Simulation summary

At the r2SCAN+rVV10 level, Au2SrGeSe4 in C222_1 shows a crystal density of 7.07 g/cm³, an E_hull (compound itself excluded from the hull) of 11 meV atom⁻¹ and a cohesive energy per atom of 3.78 eV per atom. At the r2SCAN+rVV10 level, zinc-blende CuCl shows a crystal density of 4.36 g/cm³ and a cohesive energy per atom of 3.30 eV per atom. Experiment gives it a density of 4.136 g/cm³ (nantokite, 298 K) and a cohesive energy of 143 kcal/mol (four-coordinate structure). According to r2SCAN+rVV10, wurtz-stannite CdLi2GeO4 has a crystal density of 4.75 g/cm³, an E_hull (compound itself excluded from the hull) of 4 meV atom⁻¹ and a cohesive energy per atom of 4.45 eV per atom. At the DFT-r2SCAN level, InPd3Sb2 in Cmcm shows a crystal density of 9.23 g/cm³, an E_hull (compound itself excluded from the hull) of -11 meV atom⁻¹, a cohesive energy per atom of 3.79 eV per atom and an electronic DOS g(EF) of 0.39 per eV per atom. At the r2SCAN+rVV10 level, SnCs3Te3 in C2/c shows a crystal density of 4.67 g/cm³, an E_hull (compound itself excluded from the hull) of -102 meV atom⁻¹ and a cohesive energy per atom of 2.97 eV per atom. Experimentally, SnCs3Te3 (monoclinic) has a density of 4.695 g/cm³ (single crystal, 223 K, calculated from lattice parameters, X-ray). According to DFT-r2SCAN, NbW5 in Cmmm has a crystal density of 17.30 g/cm³, an E_hull (compound itself excluded from the hull) of -4 meV atom⁻¹, a cohesive energy per atom of 7.76 eV per atom and an electronic DOS g(EF) of 0.37 per eV per atom. At the DFT-r2SCAN level, SnTa5 in Cmmm shows a crystal density of 15.36 g/cm³, an E_hull (compound itself excluded from the hull) of 40 meV atom⁻¹, a cohesive energy per atom of 7.22 eV per atom and an electronic DOS g(EF) of 0.56 per eV per atom. At the DFT-r2SCAN level, CuCaAs2 in Pnma shows a crystal density of 5.29 g/cm³, an E_hull (compound itself excluded from the hull) of 28 meV atom⁻¹, a cohesive energy per atom of 3.61 eV per atom and an electronic DOS g(EF) of 0.48 per eV per atom. At the DFT-r2SCAN level, Cu4TiS4 in I-42m shows a crystal density of 4.62 g/cm³, an E_hull (compound itself excluded from the hull) of -51 meV atom⁻¹ and a cohesive energy per atom of 4.29 eV per atom. According to r2SCAN+rVV10, LaOS in Cmce has a crystal density of 5.35 g/cm³, an E_hull (compound itself excluded from the hull) of -1 meV atom⁻¹ and a cohesive energy per atom of 6.33 eV per atom. According to DFT-r2SCAN, akimotoite (MgSiO3) has a crystal density of 3.80 g/cm³, an E_hull (compound itself excluded from the hull) of 109 meV atom⁻¹ and a cohesive energy per atom of 5.94 eV per atom. In the lab, MgSiO3 (R-3) shows a density of 3.81 g/cm³ (ilmenite type, from unit cell). According to DFT-r2SCAN, Ga3SiCN3 in Pm has a crystal density of 5.48 g/cm³, an E_hull (compound itself excluded from the hull) of 52 meV atom⁻¹ and a cohesive energy per atom of 4.99 eV per atom. At the r2SCAN+rVV10 level, Rb2ZnO2 in Ibam shows a crystal density of 4.85 g/cm³, an E_hull (compound itself excluded from the hull) of -15 meV atom⁻¹ and a cohesive energy per atom of 3.28 eV per atom. According to r2SCAN+rVV10, BiSnZnSb in R3m has a crystal density of 6.58 g/cm³, an E_hull (compound itself excluded from the hull) of 84 meV atom⁻¹, a cohesive energy per atom of 2.58 eV per atom and an electronic DOS g(EF) of 0.15 per eV per atom. According to DFT-r2SCAN, GaHf6N4 in Cmcm has a crystal density of 13.23 g/cm³, an E_hull (compound itself excluded from the hull) of 61 meV atom⁻¹, a cohesive energy per atom of 6.97 eV per atom and an electronic DOS g(EF) of 0.33 per eV per atom. According to r2SCAN+rVV10, Bi2In2Se5 in P-3m1 has a crystal density of 7.09 g/cm³, an E_hull (compound itself excluded from the hull) of 59 meV atom⁻¹, a cohesive energy per atom of 3.14 eV per atom and an electronic DOS g(EF) of 0.16 per eV per atom.